compound & space group & system & method & spin-orbit-corrected minimum direct gap from HSE06-based G₀W₀ [eV] & difference between the lowest direct and fundamental band gaps (E_dir − E_g) from G₀W₀ on top of HSE06, including SOC [eV] \\
\hline
AgMg3PdP3O12 & C2/c & start: HSE06 & G0W0 from HSE06 (with r2SCAN's spin-orbit coupling added) & 4.63 & 0.01 \\
BeBaTe2 & I-42d & start: HSE06 & G0W0 from HSE06 (with r2SCAN's spin-orbit coupling added) & 2.26 & 0.00 \\
Cd3SiO5 & P4/nmm & start: HSE06 & G0W0 from HSE06 (with r2SCAN's spin-orbit coupling added) & 3.33 & 0.00 \\
CaHg3Cd3O7HCl & C2/m & start: HSE06 & G0W0 from HSE06 (with r2SCAN's spin-orbit coupling added) & 2.96 & 0.00 \\